orthorhombic Hg3TlSb2Br3 (Pbcm); r²SCAN+rVV10; average net Bader charge per Tl atom 0.68 e; average net Bader charge per Hg atom 0.19 e; average net Bader charge per Sb atom 0.28 e; average net Bader charge per Br atom -0.60 e
tetragonal ZrSrNa2F8 (I-4); DFT-r2SCAN; average net Bader charge per Na atom 0.91 e; average net Bader charge per Sr atom 1.73 e; average net Bader charge per Zr atom 2.90 e; average net Bader charge per F atom -0.81 e
TaV2S6 (P-1); r²SCAN+rVV10; average net Bader charge per Ta atom 2.15 e; average net Bader charge per V atom 1.55 e; average net Bader charge per S atom -0.87 e
monoclinic Sn2Pd2Ba (P2_1/m); DFT-r2SCAN; average net Bader charge per Ba atom 1.28 e; average net Bader charge per Pd atom -0.82 e; average net Bader charge per Sn atom 0.17 e
K3Nb3O6(BO3)2 (P31m); DFT-r2SCAN; average net Bader charge per K atom 0.87 e; average net Bader charge per Nb atom 2.92 e; average net Bader charge per B atom 2.41 e; average net Bader charge per O atom -1.35 e
monoclinic antimony(III) oxychloride (P2_1/c); DFT-r2SCAN; average net Bader charge per Sb atom 1.92 e; average net Bader charge per O atom -1.28 e; average net Bader charge per Cl atom -0.64 e
rhombohedral PbCaNa2Cl6 (R3); r²SCAN+rVV10; average net Bader charge per Na atom 0.88 e; average net Bader charge per Ca atom 1.61 e; average net Bader charge per Pb atom 1.35 e; average net Bader charge per Cl atom -0.79 e
orthorhombic NbAsO4 (Pnna); DFT-r2SCAN; average net Bader charge per Nb atom 2.90 e; average net Bader charge per As atom 1.86 e; average net Bader charge per O atom -1.19 e
NaAsI4 (C2/c); r²SCAN+rVV10; average net Bader charge per Na atom 0.86 e; average net Bader charge per As atom 0.66 e; average net Bader charge per I atom -0.38 e
monoclinic SnAl2OBr6 (P2_1/c); r²SCAN+rVV10; average net Bader charge per Al atom 2.45 e; average net Bader charge per Sn atom 1.21 e; average net Bader charge per O atom -1.74 e; average net Bader charge per Br atom -0.73 e
YMgPt2Ga4 (Amm2); DFT-r2SCAN; average net Bader charge per Y atom 1.73 e; average net Bader charge per Mg atom 1.61 e; average net Bader charge per Pt atom -1.78 e; average net Bader charge per Ga atom 0.06 e
cubic AlV2Nb (Fm-3m); DFT-r2SCAN; average net Bader charge per Nb atom -0.14 e; average net Bader charge per V atom 0.17 e; average net Bader charge per Al atom -0.20 e
tetragonal Ga2CuPt4Fe (P4/mmm); DFT-r2SCAN; average net Bader charge per Fe atom 0.88 e; average net Bader charge per Pt atom -0.74 e; average net Bader charge per Cu atom 0.37 e; average net Bader charge per Ga atom 0.85 e
LaAg5 (P6/mmm); DFT-r2SCAN; average net Bader charge per La atom 1.59 e; average net Bader charge per Ag atom -0.32 e
hexagonal NbNaSeS (P6_3mc); DFT-r2SCAN; average net Bader charge per Na atom 0.84 e; average net Bader charge per Nb atom 1.45 e; average net Bader charge per Se atom -1.07 e; average net Bader charge per S atom -1.22 e
monoclinic GaCaBaF7 (P2/c); DFT-r2SCAN; average net Bader charge per Ba atom 1.76 e; average net Bader charge per Ca atom 1.70 e; average net Bader charge per Ga atom 2.18 e; average net Bader charge per F atom -0.81 e
orthorhombic Zn3Mg2Sr (Cmcm); DFT-r2SCAN; average net Bader charge per Sr atom 1.37 e; average net Bader charge per Mg atom 1.40 e; average net Bader charge per Zn atom -1.39 e
monoclinic La4GeSbSe2 (P2/m); r²SCAN+rVV10; average net Bader charge per La atom 1.59 e; average net Bader charge per Ge atom -1.88 e; average net Bader charge per Sb atom -1.64 e; average net Bader charge per Se atom -1.42 e
orthorhombic tellurium(VI) fluoride (Pnma); r²SCAN+rVV10; average net Bader charge per Te atom 3.87 e; average net Bader charge per F atom -0.65 e
monoclinic C12H12Cu2O4S4 (P2_1/c); r²SCAN+rVV10; average net Bader charge per Cu atom 0.68 e; average net Bader charge per H atom 0.08 e; average net Bader charge per C atom 0.21 e; average net Bader charge per O atom -1.26 e; average net Bader charge per S atom 0.04 e
Ba3Au4In4 (I-43m); DFT-r2SCAN; average net Bader charge per Ba atom 1.29 e; average net Bader charge per Au atom -1.25 e; average net Bader charge per In atom 0.28 e
triclinic C4H14N2O16Se6Zn2 (P-1); r²SCAN+rVV10; average net Bader charge per N atom -1.12 e; average net Bader charge per H atom 0.30 e; average net Bader charge per Zn atom 1.43 e; average net Bader charge per C atom 0.26 e; average net Bader charge per Se atom 2.06 e; average net Bader charge per O atom -1.14 e
orthorhombic AlZn2AuSr (Imm2); DFT-r2SCAN; average net Bader charge per Sr atom 1.40 e; average net Bader charge per Au atom -1.75 e; average net Bader charge per Zn atom -0.35 e; average net Bader charge per Al atom 1.05 e
Cs3Rb2Br5 (C2/m); r²SCAN+rVV10; average net Bader charge per Cs atom 0.83 e; average net Bader charge per Rb atom 0.84 e; average net Bader charge per Br atom -0.84 e
trigonal NpCuKCl6 (P-31c); r²SCAN+U+rVV10; average net Bader charge per K atom 0.87 e; average net Bader charge per Cu atom 0.70 e; average net Bader charge per Np atom 2.33 e; average net Bader charge per Cl atom -0.65 e
RhAl5 (I4/mcm); DFT-r2SCAN; average net Bader charge per Rh atom -5.01 e; average net Bader charge per Al atom 1.00 e
orthorhombic rubidium germanium triiodide (P2_12_12_1); r²SCAN+rVV10; average net Bader charge per Rb atom 0.83 e; average net Bader charge per Ge atom 0.77 e; average net Bader charge per I atom -0.53 e
cubic Cr4NbTi (F-43m); DFT-r2SCAN; average net Bader charge per Ti atom 1.33 e; average net Bader charge per Nb atom 0.69 e; average net Bader charge per Cr atom -0.50 e
orthorhombic Al2Ag3Sr (Pnma); DFT-r2SCAN; average net Bader charge per Sr atom 1.42 e; average net Bader charge per Ag atom -1.17 e; average net Bader charge per Al atom 1.05 e
CaTi2F10 (C2); DFT-r2SCAN; average net Bader charge per Ca atom 1.73 e; average net Bader charge per Ti atom 2.55 e; average net Bader charge per F atom -0.68 e
rhombohedral Y8Ge3Se3S (R-3m); r²SCAN+rVV10; average net Bader charge per Y atom 1.61 e; average net Bader charge per Ge atom -2.19 e; average net Bader charge per Se atom -1.56 e; average net Bader charge per S atom -1.59 e
orthorhombic Sn2InPt2PdCe3 (Amm2); DFT-r2SCAN; average net Bader charge per Ce atom 1.48 e; average net Bader charge per Pd atom -1.03 e; average net Bader charge per Pt atom -1.58 e; average net Bader charge per In atom 0.02 e; average net Bader charge per Sn atom -0.14 e